Simulation summary

- NbRb3Po2Se2 (space group Fmm2): r2SCAN+rVV10 mean atomic volume 40.2 Å^3/atom
- Ga6Nd (space group P4/nbm): r²SCAN mean atomic volume 19.6 Å^3/atom
- Cu2NaK3H6 (space group P-3m1): r²SCAN mean atomic volume 17.4 Å^3/atom
- WSr3N3 (space group Cmcm): r²SCAN mean atomic volume 19.6 Å^3/atom